Calculated properties

According to PBE, a two-dimensional (2D) nanosheet of Mn₂Cl₃Br₃ (remark: doubtful) has a vacuum work function of 6.44 eV.